First-principles data

We ran DFT (PBE) on a (11-20) slab of NiAs-type chromium antimonide (space group No. 194) (4.0 Å thick layer) and found that its density of states within about 0.4 eV of the Fermi level is 0.510 states/eV per atom, its spin polarisation near the Fermi level is 65.62 % and its largest spin moment on one atom is 3.161 μB.
We ran PBE+D3(BJ) on trigonal AuCu3Sn4 (space group No. 164) and found that its density of states within about 0.2 eV of the Fermi level is 0.348 states/eV per atom.
When orthorhombic MgZn2O3 (space group No. 71) is calculated with DFT (PBEsol), the lattice constant a is 3.010 Å, the lattice constant b is 4.251 Å and the lattice constant c is 9.003 Å.
When monoclinic ordered Si2.5Ge0.5N4 (space group No. 9) is calculated with AM05 (remark: doubtful: it includes the strain energy of another functional's geometry), the formation energy is -1.07 eV per atom.
When a (100) slab of tetragonal In2AlAs3 (space group No. 119) (6.3 Å thick layer) is calculated with optB88-vdW, the electron affinity is 4.60 eV.
We ran PBE0 on a (110) slab of sinoite (disilicon dinitride oxide) (14.1 Å thick layer) and found that its ionization energy is 8.03 eV.
When wolframite-type ScTaO4 (space group P2/c) is calculated with MACE-MPA-0 (machine-learned potential), the volume is 12.0 Å³ per atom.
When an antimony atom occupying a phosphorus lattice site (3-fold site) in hexagonal MoNiP (space group No. 189) (1 in every 9 substituted) is calculated with DFT (PBE), the density of states within about 0.4 eV of the Fermi level is 0.716 states/eV per atom.